SiF* on Rh(100), lateral cell area: 1.16 nm² by rev-vdW-DF2 (remark: lies above a mixture of thinner and denser layers in rev-vdW-DF2) => mean formation energy per adsorbate (2.6 per nm², against HF(g), SiH4(g) and H2(g)) -3.87 eV
CN adlayer on Al-terminated tetragonal D0₂₃ ZrAl₃(110), lateral cell area: 1.47 nm² by rev-vdW-DF2 (remark: not checked against measurements; the surface itself rearranges; at best metastable in rev-vdW-DF2; lies above a mixture of thinner and denser layers in rev-vdW-DF2) => mean formation energy per adsorbate (5.4 per nm², against CH4(g), NH3(g) and H2(g)) 2.08 eV
CN adlayer on the Al-terminated Ni₂Al₃ (101̄1) facet, lateral cell area: 1.21 nm² by RPBE//rev-vdW-DF2 (remark: not checked against measurements; the surface itself rearranges) => mean formation energy per adsorbate (9.1 per nm², against CH4(g), NH3(g) and H2(g)) 2.94 eV, mean formation energy per adsorbate (9.9 per nm², against CH4(g), NH3(g) and H2(g)) 3.02 eV